RbNaZnS<sub>2</sub> in C2/c, monoclinic was studied in optPBE-vdW, where its directional harmonic mean hole mass ⟨1/m<sub>h</sub>*⟩⁻¹ equals 0.928 m₀.

Na<sub>3</sub>LuCl<sub>6</sub> in R3, rhombohedral was studied in DFT-PBEsol, where its directional harmonic mean hole mass ⟨1/m<sub>h</sub>*⟩⁻¹ equals 1.377 m₀, its G<sub>H</sub> equals 9.11 GPa, its Young's modulus E in the Hill approximation equals 24.09 GPa, its second-order elastic constant C<sub>11</sub> equals 35.15 GPa and its second-order elastic constant C<sub>12</sub> equals 18.45 GPa.